Simulation summary

At the r2SCAN level, an oxygen interstitial neighboring an oxygen interstitial in IGZO (InGaZnO₄) (P2/m, #10) (Ga and Zn ordered in rows, charge -2, C1 symmetry, atom: the defect's O nearest to Ga, with 2 Ga and 1 Zn as neighbours) (remark: the structure may be metastable in r2SCAN; may depend on the cell's size and k-points) shows an Einstein frequency along the stiffest axis (all other atoms fixed) of 749 cm⁻¹, a middle principal Einstein frequency of the atom with the rest of the lattice held fixed of 569 cm⁻¹ and an Einstein wavenumber along the softest principal axis (all other atoms fixed) of 339 cm⁻¹.
At the r²SCAN+rVV10//rev-vdW-DF2 level, the (001) surface of Al3Ta (I4/mmm) (outer planes as cut: AlTa/Al2/AlTa/Al2 at depths of 0.0/2.1/4.3/6.4 Å, axes: 3.8 × 3.8 × 8.6 Å) (remark: not checked against measurements) shows an E_vac − E_F of 4.52 eV. Measurements on Al3Ta (phase not stated) find a work function of 3 eV (1500 K, approximate).
At the r²SCAN+rVV10 level, Fe in place of Ti paired with a vacancy of O at the 180° domain wall on (100) in tetragonal PbTiO3 (with a and b clamped to SrTiO3, charge +1, defect at (0.5, 0.5, 0.5) and (0.5, 0, 0.5) of the non-polar parent's cell, one defect per 65 Å² of wall, wall moving held flat) (remark: not checked against measurements; uncorrected for its images' field, which can attract the wall) shows an E_b (wall step through the defect, easier direction) of 0.222 eV, an activation energy for the domain wall to step through the defect (harder direction) of 0.223 eV, an E_a for domain-wall motion past the defect (overall, easy direction) of 0.603 eV and a ΔE_barrier for the DW to pass the defect, overall, harder direction of 0.604 eV.
According to LAK with a full core hole on r²SCAN geometries, an O atom (neighbours In at 2.13 Å (which has 6 O), In at 2.17 Å (5 O), In at 2.18 Å (5 O), In at 2.23 Å (6 O)) in amorphous multicomponent oxide with In, Ga and Zn cations in a mole ratio of 5:1:6 (sample 1, generated by quenching, no defect introduced, smeared by 1 eV, energy axis anchored to the peak position measured for ZnO) (remark: not checked against measurements; a learned potential made the glass) has a peak absorption cross section at the oxygen K edge (1st peak out of 2) of 0.95 Mb and a cross section at the 2nd of 2 maxima in the O K-edge NEXAFS of 0.89 Mb.
At the HSE06-D3//r²SCAN+rVV10 level, SiH2(NHtBu)2 adsorbed on Si(111), with one H on each top Si atom (associative (non-dissociative) adsorption at 0.65 nm⁻²) (remark: not checked against measurements) shows an electronic adsorption energy ΔE_ads, exothermic negative of -0.63 eV.
At the r2SCAN level, W on Zr's site in a stack of orthorhombic Hf0.5Zr0.5O2 between W(001) electrodes with 6.0 more O per nm² (2.6 Å from the electrode's outer plane at interface 1, at a site bonded to 7 O, 7.5×10¹³ per cm²) (remark: one site in one model) shows an electrons donated by the defect to the electrode (Bader) of 0.20, a nearest-neighbor distance of the W atom, to O of 1.98 Å and a tungsten Bader charge of 2.41 e.
According to RPBE + transition-state theory with r²SCAN vibrations, TiSi2 (Cmcm) (stoichiometric crystal) (remark: the same calculation in r2SCAN missed its lab check on diffusion in compounds; leaves out a mechanism that could be faster; a lower path may exist) has an activation energy for net-transport (not tracer) diffusion of Ti along the a axis at 300 °C of 3.79 eV, a log₁₀ of the a-axis Ti diffusivity for net mass transport (not the tracer diffusivity) in cm²/s at 100 °C of -50.5, a log₁₀ of the a-axis Ti diffusivity for net mass transport (not the tracer diffusivity) in cm²/s at 300 °C of -32.7 and a log₁₀ of the a-axis Ti diffusivity for net mass transport (not the tracer diffusivity) in cm²/s at 400 °C of -27.7.
According to r²SCAN ΔSCF on r²SCAN+rVV10 geometries, a C atom (bonded to O and Mo; one of 5 alike) of intact adsorbed Mo(CO)6 on Mo(110), with half a layer of O in threefold hollows (2×1) (coverage 0.89 per nm²) (remark: its lab check passed, but had no case like this; at best metastable, as a reacted form is lower) has a C 1s binding energy (referenced to the Fermi level, calibrated to one measured line) of 286.16 eV.
According to a collision-limit estimate on PBE0-D3(BJ), the gas-phase reaction AsEt → As + Et (remark: not checked against measurements) has an upper-limit estimate of log10(k_∞ / s⁻¹) at T = 200 °C of -7.8, an upper-limit estimate of log10(k_∞ / s⁻¹) at T = 300 °C of -3.6 and an upper-limit estimate of log10(k_∞ / s⁻¹) at T = 400 °C of -0.6.
According to r²SCAN+rVV10//rev-vdW-DF2, the reaction cyclo[C(CF3)CHC(CF3)OSiHO]* → SiHOC(CF3)(CHC(CF3)(O))* on Cu(111) (remark: the same calculation in rev-vdW-DF2 missed its lab check) has an activation barrier relative to the adsorbed reactant of 0.94 eV.
At the B3LYP-D4/C-PCM level, the second transition state in the aqueous cleavage of the Ge-Ge bond of GeH2(GeH3)-GeH3 (a cluster model of germanium) by H3PO4 (3 further explicit waters, etchant at 1 mol/L, direct path with no adduct; at this point: H transfer) shows a Ge–Ge distance to the leaving group of 7.037 Å and an imaginary-mode frequency ν_i (magnitude) of 697 cm⁻¹.
According to r2SCAN, the substitutional Mn-Mn pair on Co sites in cobalt (Co) (Fm-3m, #225) (108-site supercell, 4.98 Å apart, on lattice sites 4.97 Å apart, sharing 1 host neighbour, parallel moments) (remark: this method missed its lab check on indium's pairs in Cu and Ag; r2SCAN overstates cobalt's moment) has a pair binding energy (positive when binding is favorable) of 0.000 eV.
According to harmonic transition-state theory on r²SCAN+rVV10//rev-vdW-DF2, the reaction dmpd* → CH3C(CH)CHC(CH2)CH3* + H* on Ru(10-15) (dmpd: 2,4-dimethylpentadienyl) (remark: the same calculation in rev-vdW-DF2 missed its lab check on barriers) has a log10 of the forward rate constant in s⁻¹ at 200 °C of 6.0, a log10 of the forward rate constant in s⁻¹ at 300 °C of 7.3, a log10 of the forward rate constant in s⁻¹ at 400 °C of 8.3 and a log₁₀(k_−1/s⁻¹), reverse step, per site with θ = 1 for each reacting adsorbate, T = 300 °C of 8.0.
According to transition-state theory on rev-vdW-DF2//r²SCAN+rVV10 (no better than guessing on published processes), the initial uptake of MoO2Br2 after the inhibitor acetylacetone (enol) (100 Pa; a layer with a one-molecule gap in each cell wherever it stays) on clean Mo(110) compared with amorphous SiO₂ with an OH density of 4.1 nm⁻² (precursor pressure of 10 Pa) (remark: this method missed its lab check on sticking probabilities; first steps on ideal surfaces, not a film's selectivity; one patch of a glass that a learned potential made; the limits are for a further step that takes 1 s or no time; the slab has a lower form; this approach missed its lab check on selectivity; uptake on Mo(110) may be too high) has a lower bound on the uptake rate on Mo(110) relative to that on SiO₂ at 250 °C, as log10 of 3.4, a lower bound on the uptake rate on Mo(110) relative to that on SiO₂ at 400 °C, as log10 of 3.8, a lower bound on the uptake rate on Mo(110) relative to that on SiO₂ at 550 °C, as log10 of 4.0, a log10(uptake rate on Mo(110) / uptake rate on SiO₂) at 250 °C, upper limit of 6.5, a log10(uptake rate on Mo(110) / uptake rate on SiO₂) at 400 °C, upper limit of 6.2 and a log10(uptake rate on Mo(110) / uptake rate on SiO₂) at 550 °C, upper limit of 6.0.
At the TASK level, an As vacancy close to the interface between Al₂O₃ and the cation-terminated (001) surface of In₀.₅Ga₀.₅As (In₀.₅Ga₀.₅As side of interface 2 between the lower cation-terminated In₀.₅Ga₀.₅As(001) surface and Al₂O₃, depth 1.9 Å, site bonded to 2 Ga and 2 In) (remark: one site in one model; one charge is only metastable; the defect moves or rebonds away from this site; includes a wider rearrangement of the stack; the same calculation in HSE06 missed its lab check) shows an E(-1/-3) − E_V, with E_V of In₀.₅Ga₀.₅As of 1.17 eV.
At the collision theory for hard spheres 5 Å across level, the insertion channel of the gas-phase SiCl₂ + WOCl₄ reaction leading to WO(SiCl₃)Cl₃ (remark: not checked against measurements; no saddle was found, and the real rate may be far lower; may be far slower at low pressure) shows an upper limit to log₁₀ k at 100 °C (high-pressure limit, k in cm³ molecule⁻¹ s⁻¹) of -9.6, an upper limit to log₁₀ k at 200 °C (high-pressure limit, k in cm³ molecule⁻¹ s⁻¹) of -9.5, an upper limit to log₁₀ k at 300 °C (high-pressure limit, k in cm³ molecule⁻¹ s⁻¹) of -9.5 and an upper limit to log₁₀ k at 400 °C (high-pressure limit, k in cm³ molecule⁻¹ s⁻¹) of -9.5.
According to transition-state theory on PBE0-D3(BJ), the gas-phase reaction GaMe3 + H2O → GaMe2(OH) + CH4 (remark: not checked against measurements; the barrier from the reactants' complex may be much higher) has a log10 of the pseudo-first-order rate coefficient (s⁻¹) at 200 °C under 100 Pa of the co-reactant of -1.8, a log10 of the pseudo-first-order rate coefficient (s⁻¹) at 300 °C under 100 Pa of the co-reactant of -1.0 and a log10 of the pseudo-first-order rate coefficient (s⁻¹) at 400 °C under 100 Pa of the co-reactant of -0.4.
At the transition-state theory with Eckart tunneling on CCSD(T)//ωB97X-D3(BJ) level, the gas-phase protolysis HfCl4 + H2O2 → Hf(OOH)Cl3 + HCl (remark: the same calculation in ωB97M-V missed its lab check on rates; its basis overbinds saddles with such heavy atoms, so the barrier is probably too low) shows a log10(k_∞/cm³ molecule⁻¹ s⁻¹) at 100 °C of -13.4, a log10(k_∞/cm³ molecule⁻¹ s⁻¹) at 200 °C of -13.5, a log10(k_∞/cm³ molecule⁻¹ s⁻¹) at 300 °C of -13.6 and a log10(k_∞/cm³ molecule⁻¹ s⁻¹) at 400 °C of -13.6.
According to B2GP-PLYP-D3(BJ)//ωB97X-D3(BJ), the gas-phase dissociative ionization e⁻ + Ru(CO)3(N2) → Ru(CO)3 + N2⁺ + 2 e⁻ (remark: not checked against measurements) has a thermochemical threshold E_th(0 K) of 16.53 eV.
At the HSE06 on r²SCAN geometries level, an O atom (bonded to 3 In at 2.05 to 2.10 Å) in amorphous In-Ga oxide (In:Ga = 3:1) (defect-free, quenched sample 2) (remark: such values missed their lab check; a learned potential made the glass) shows an electric quadrupole coupling constant C_Q of the O-17 nucleus of 5.60 MHz.
According to HSE06 on r²SCAN geometries, an O atom (bonded to 2 In and 2 Ga at 1.91 to 2.28 Å) in amorphous multicomponent oxide with In, Ga and Zn cations in a mole ratio of 3:1:2 (no defects, quench #2) (remark: such values missed their lab check; a learned potential made the glass) has an electric quadrupole coupling constant C_Q of the O-17 nucleus of -2.61 MHz.
At the LAK on r²SCAN geometries level, an O atom (bonded to 4 In; 2.27 Å from the defect) at interstitial H (charge -1; as a hydroxyl; nearest metals Zn at 2.2 Å, Zn at 2.4 Å, In at 2.6 Å, In at 2.6 Å and In at 2.7 Å) in amorphous InZnO_x (In/Zn = 1/1) (remark: such values missed their lab check; a learned potential made the glass; metals trap two of the electrons, and in HSE06 such forms are almost never as stable as charge +1; includes a lasting rearrangement of the glass) shows an electric quadrupole coupling constant C_Q of the O-17 nucleus of -2.04 MHz.
According to DLPNO-CCSD(T)/CBS//B3LYP-D4 plus ωB97M-V/SMD solvation, the reaction Si(SiH₃)₂F-SiH₃ + OH⁻ (Si-Si cleavage, aqueous, Si cluster model) (extra explicit waters: 3, etchant: 1 M, mechanism: associative) (remark: this method missed its lab check; no saddle was found, so a constrained structure stands in for it) has a Gibbs energy change from the separated reactants to transition state 2 (Si–Si bond scission) at 25 °C of 22.3 kJ mol⁻¹.
At the r²SCAN+rVV10 on rescaled rev-vdW-DF2 geometries level, the B_Sc defect in the topmost plane of the Sc-terminated (010) surface of ScSi (axes c < a < b, B relaxes off the site) (remark: the same calculation in rev-vdW-DF2 missed its lab check on pure metals; reference state: run without spin, though it may be magnetic) shows a ΔE_seg (this site minus the equivalent site at 4.8 Å depth) of -0.71 eV.
According to transition-state theory on r²SCAN+rVV10, trimethoxy(propyl)silane adsorbed on amorphous WO₃ slab with a surface OH density of 4.1 per nm², modeling the native oxide on tungsten (1.46 nm² supercell) (remark: not checked against measurements; one patch of a glass that a learned potential made) has an activation energy of non-dissociative desorption at 250 °C (Arrhenius) of 1.15 eV, a log₁₀ of the Arrhenius prefactor for desorption of the intact molecule, in s⁻¹, at 250 °C of 19.9, a decadic logarithm of the molecular desorption rate constant in s⁻¹ at 150 °C of 6.2, a decadic logarithm of the molecular desorption rate constant in s⁻¹ at 250 °C of 8.8, a decadic logarithm of the molecular desorption rate constant in s⁻¹ at 350 °C of 10.6 and a decadic logarithm of the molecular desorption rate constant in s⁻¹ at 450 °C of 11.8.
According to one-shot HSE06 on r²SCAN+rVV10 orbitals and geometries, a Pca2_1 Hf₀.₅Zr₀.₅O₂ (111) slab in vacuum (5 cation layers) (polar c axis, alternating Hf and Zr planes, 1×2 supercell, 1 F⁻ adsorbed on the positive surface and 1 O replaced by F on the negative surface per 91 Å² cell) (remark: not checked against measurements; includes the effect of the field from its faces' net charge) has a surface excess energy per unit area, averaged over the top and bottom surfaces and referenced to the crystal and free HF and H₂O at 0 K of 0.984 J/m2, an E_form referenced to monoclinic P21/c bulk and free molecular HF and H₂O at 0 K of 344.8 meV per cation and a ΔE per added surface charge pair vs. the bare slab (HF consumed, H₂O released, ΔE < 0 is favorable) of -3.529 eV.
At the transition-state theory on ωB97M(2)//PBE0-D3(BJ) level, the gas-phase reaction AsH2(NiPr2) → AsH + HNiPr2 (remark: not checked against measurements; the products need a change of spin) shows a log10 of the high-pressure-limit unimolecular rate constant k∞ in s⁻¹ at 200 °C of -6.0, a log10 of the high-pressure-limit unimolecular rate constant k∞ in s⁻¹ at 300 °C of -2.6 and a log10 of the high-pressure-limit unimolecular rate constant k∞ in s⁻¹ at 400 °C of -0.2.
At the HSE06 level, diffusion of interstitial gallium in C-type yttria (path: the lowest for long-range travel, charge +1) (remark: not checked against measurements) shows a barrier height for migration of 0.54 eV.
According to HISS, interstitial O in amorphous In-Ga oxide (In:Ga = 1:5) (at a site where it rests at charge 0 as a peroxide ion, with O bonded to Ga at 1.88 Å, In at 2.13 Å, and O bonded to Ga at 1.96 Å, Ga at 1.98 Å) (remark: a learned potential made the glass; not checked against measurements, and a related check on crystals missed; a single hole may be bound too weakly; one site in one model) has an effective U parameter (correlation energy) of -0.23 eV.
At the optB88-vdW//rev-vdW-DF2 level, SiCl₃F(ads) → SiCl₂F(ads) + Cl(ads) on Si-terminated NiSi₂(111) (remark: the same calculation in rev-vdW-DF2 missed its lab check) shows an activation barrier relative to the adsorbed reactant of 0.74 eV and a transition-state energy relative to the gas-phase reactant of 0.24 eV.
According to HSE06 on r²SCAN+rVV10 geometries, zinc blende AlN with Li on 16.7% of the cation sites and V on 16.7% of the cation sites (stress-free, one quasi-random Al32Li8V8N48 cell) (remark: not checked against measurements; a structure wasn't relaxed in its final electronic state; a structure has almost no gap, so the k-mesh may be too coarse; an electronic state is unsure; sensitive to the k-mesh or electronic state) has an E − E_wz of 34.9 meV per formula unit.
At the r²SCAN+rVV10 level, XeF2 adsorbed on α-quartz SiO2(0001) with 9.7 geminal silanols per nm² (coverage 0.70 per nm², intact) shows a smallest interatomic distance between non-bonded adsorbate F and surface Si atoms of 3.10 Å and a largest Xe-F bond length change upon adsorption of 0.021 Å.